Computed values

Within DFT (PBEsol), LaTaAs [P4/nmm] is found to have a Drude ħω_p (ab-plane component) of 4.178 eV, an intraband plasma frequency ωp (E ∥ c) of 2.347 eV, a bulk resistivity × MFP, directional mean of 14.61 10⁻¹⁶ Ω m², an in-plane ρ0 × λ (⊥ c) of 11.10 10⁻¹⁶ Ω m² and a ρ × λ parallel to the c axis of 39.77 10⁻¹⁶ Ω m². Hf2VRu [P4/mmm] was studied in DFT (PBEsol) (remark: not the ground state), where its Drude ħω_p (ab-plane component) equals 5.859 eV, its intraband plasma frequency ωp (E ∥ c) equals 4.993 eV, its bulk resistivity × MFP, directional mean equals 6.732 10⁻¹⁶ Ω m², its in-plane ρ0 × λ (⊥ c) equals 6.102 10⁻¹⁶ Ω m², its ρ × λ parallel to the c axis equals 8.480 10⁻¹⁶ Ω m² and its Poisson's ratio (Hill) equals 0.302. Within DFT (PBEsol), NbV5 [P-3m1] (remark: doubtful) is found to have a Drude ħω_p (ab-plane component) of 5.809 eV. Within DFT (PBEsol), SrMg₃Cd₂ [P6/mmm] (remark: doubtful) is found to have a Drude ħω_p (ab-plane component) of 5.007 eV and an in-plane ρ0 × λ (⊥ c) of 14.30 10⁻¹⁶ Ω m². TaIrRhIn [I-4m2] (on the lattice of ZrIrRhIn) was studied in DFT (PBEsol) (remark: doubtful), where its Drude ħω_p (ab-plane component) equals 2.444 eV. Ru₂Co [P6̄2m] was studied in r2SCAN meta-GGA (remark: doubtful), where its Drude ħω_p (ab-plane component) equals 4.175 eV. Rh₃Si [P4/mmm] was studied in DFT (PBEsol), where its Drude ħω_p (ab-plane component) equals 5.833 eV, its intraband plasma frequency ωp (E ∥ c) equals 4.425 eV, its bulk resistivity × MFP, directional mean equals 6.665 10⁻¹⁶ Ω m², its in-plane ρ0 × λ (⊥ c) equals 6.072 10⁻¹⁶ Ω m², its ρ × λ parallel to the c axis equals 8.284 10⁻¹⁶ Ω m² and its Poisson's ratio (Hill) equals 0.314. TiGaAl [P4/nmm] was studied in DFT (PBEsol) (remark: doubtful), where its Drude ħω_p (ab-plane component) equals 3.190 eV. Within r2SCAN meta-GGA, TiPtAuZn [I4̄m2] (remark: doubtful) is found to have a Drude ħω_p (ab-plane component) of 4.994 eV. Within DFT (PBEsol), Ti₃N₂ [R3m] (fixed Hf₃N₂ cell) (remark: doubtful: two programs disagree under PBEsol) is found to have a Drude ħω_p (ab-plane component) of 2.334 eV, an intraband plasma frequency ωp (E ∥ c) of 2.216 eV, an in-plane ρ0 × λ (⊥ c) of 19.97 10⁻¹⁶ Ω m² and a ρ × λ parallel to the c axis of 20.24 10⁻¹⁶ Ω m². Within DFT (PBEsol), TiPtRhZn [I4̄m2] (fixed TiPtNiZn cell) (remark: doubtful) is found to have a Drude ħω_p (ab-plane component) of 4.130 eV. YAlSi [P6̄m2] was studied in r2SCAN+D3(BJ)-ATM (remark: doubtful), where its Drude ħω_p (ab-plane component) equals 2.126 eV, its intraband plasma frequency ωp (E ∥ c) equals 2.022 eV and its ρ × λ parallel to the c axis equals 64.98 10⁻¹⁶ Ω m². Within DFT (PBEsol), CaLu₃ [P6̄m2] (remark: doubtful) is found to have a Drude ħω_p (ab-plane component) of 2.142 eV. In₃S [R3̄m] was studied in r2SCAN meta-GGA (remark: doubtful), where its Drude ħω_p (ab-plane component) equals 5.691 eV. HfRhPtIn [I4̄m2] was studied in DFT (PBEsol) (remark: doubtful), where its Drude ħω_p (ab-plane component) equals 1.831 eV and its in-plane ρ0 × λ (⊥ c) equals 62.92 10⁻¹⁶ Ω m². AgInSb [P4/nmm] was studied in DFT (PBEsol) (remark: doubtful), where its Drude ħω_p (ab-plane component) equals 7.060 eV and its intraband plasma frequency ωp (E ∥ c) equals 6.416 eV. TiTaNb2C2 [P3m1] was studied in r2SCAN meta-GGA (remark: doubtful), where its Drude ħω_p (ab-plane component) equals 3.380 eV. BaAgAl2 [R-3m] was studied in r2SCAN meta-GGA (remark: doubtful), where its Drude ħω_p (ab-plane component) equals 4.974 eV and its intraband plasma frequency ωp (E ∥ c) equals 3.482 eV. ZrVN [P3m1] was studied in r2SCAN meta-GGA (remark: doubtful), where its Drude ħω_p (ab-plane component) equals 2.561 eV. Within DFT (PBEsol), TiIrRhIn [I-4m2] (remark: doubtful) is found to have a Drude ħω_p (ab-plane component) of 2.098 eV. Within r2SCAN meta-GGA, Zn₄La [I4/mmm] (remark: doubtful) is found to have a Drude ħω_p (ab-plane component) of 4.488 eV and an intraband plasma frequency ωp (E ∥ c) of 5.555 eV. Within r2SCAN meta-GGA, HfRh₂Ga [I4/mmm] (remark: doubtful) is found to have a Drude ħω_p (ab-plane component) of 1.960 eV. Within r2SCAN meta-GGA, Y₃Ru₂Pt [P4/mmm] (remark: doubtful) is found to have a Drude ħω_p (ab-plane component) of 4.218 eV. Within DFT (PBEsol), Mg2TiCd [P4/mmm] (remark: not the ground state) is found to have a Drude ħω_p (ab-plane component) of 4.047 eV, an intraband plasma frequency ωp (E ∥ c) of 3.865 eV, a bulk resistivity × MFP, directional mean of 12.39 10⁻¹⁶ Ω m², an in-plane ρ0 × λ (⊥ c) of 12.23 10⁻¹⁶ Ω m², a ρ × λ parallel to the c axis of 12.74 10⁻¹⁶ Ω m² and a Poisson's ratio (Hill) of 0.301. Zr₄Cd [I4/mmm] was studied in r2SCAN meta-GGA (remark: doubtful), where its Drude ħω_p (ab-plane component) equals 4.048 eV. CuSn₂Sb [R3̄m] (fixed AuSn₂Sb cell) was studied in DFT (PBEsol) (remark: doubtful), where its Drude ħω_p (ab-plane component) equals 7.262 eV. Within DFT (PBEsol), MgGa₂ [R32] (remark: doubtful) is found to have a Drude ħω_p (ab-plane component) of 9.108 eV and an in-plane ρ0 × λ (⊥ c) of 7.691 10⁻¹⁶ Ω m². BaRhAl₂ [R3̄m] was studied in DFT (PBEsol) (remark: doubtful), where its Drude ħω_p (ab-plane component) equals 5.841 eV and its intraband plasma frequency ωp (E ∥ c) equals 2.458 eV. ZrCuAg [I4mm] (fixed ZrPdAg cell) was studied in DFT (PBEsol) (remark: doubtful), where its Drude ħω_p (ab-plane component) equals 2.263 eV and its intraband plasma frequency ωp (E ∥ c) equals 1.398 eV. Within DFT (PBEsol), LaZr3 [P4/mmm] (remark: doubtful) is found to have a Drude ħω_p (ab-plane component) of 5.618 eV. BaAu [R-3m] was studied in BEEF-vdW, where its Drude ħω_p (ab-plane component) equals 2.706 eV, its bulk resistivity × MFP, directional mean equals 38.12 10⁻¹⁶ Ω m², its in-plane ρ0 × λ (⊥ c) equals 37.90 10⁻¹⁶ Ω m² and its ρ × λ parallel to the c axis equals 38.57 10⁻¹⁶ Ω m².